Calculated properties

gaseous (tert-butyl)phosphine (PH2(tBu)), P atom (bonded to 2 H and C), free molecule | PBEsol ΔSCF on r2SCAN+rVV10 geometries | E$_B$(P 2p3/2) (E$_{vac}$ = 0, calibrated to one experimental line): 136.02 eV | phosphorus 2p3/2 core-electron binding energy shift (ΔCEBE) from P bonded to 3 H in gaseous PH$_3$: -1.02 eV
0.25 ML O(fcc)/Ir(111)-(2×2), P atom (in Cl2P; bonded to 2 Cl, and to O and Ir of the surface) of reacted PCl3 (split into Cl2P (on Ir and O) and Cl (on Ir)), areal coverage of 0.98 per square nanometer | r2SCAN ΔSCF on r2SCAN+rVV10 geometries (remark: its lab check passed, but had no case like this; other products may be lower) | Fermi-referenced P 2p3/2 XPS binding energy calibrated to a single measured peak: 131.91 eV